First-principles data

Mg2Sb4SiI8 (space group P3m1), (10-14) surface by r2SCAN+rVV10 (remark: may be polar) -> E_surf 0.26 J/m2
Zn3Ge5Re4O6N10 (10-14) (space group R3m) by r2SCAN meta-GGA (remark: may be polar) -> E_surf 1.79 J/m2
VAlLa2O6 (space group C2/m) by r2SCAN+U -> calculated lowest direct bandgap 1.26 eV
Sr3GeO6 (space group Cmc21) by r2SCAN+rVV10 -> self-trapping energy of the hole polaron 0.96 eV, hole polaron level depth (ε_pol − E_VBM) 2.32 eV
LiNbO3-type magnesium metastannate by r2SCAN meta-GGA -> formation enthalpy -2.31 eV/atom
VP2O7 (space group P21) by r2SCAN+U (remark: the magnetic order is undecided) -> largest local moment 0.82 Bohr magnetons, J_s 0.09 T, energy change from FM to the most stable non-FM ordering 0.0 meV per magnetic atom
BiPd7Mg4 (space group P4/nmm) by GGA-PBEsol -> mass density 8.70 g/cm^3, decomposition energy ΔE_d (compound minus competing phases) 78 meV per atom, density of states at the Fermi level 0.43 per eV per atom
Hf15Ca16TeO48 (space group P1) by HSE06 hybrid DFT -> calculated E_g^SOC 4.11 eV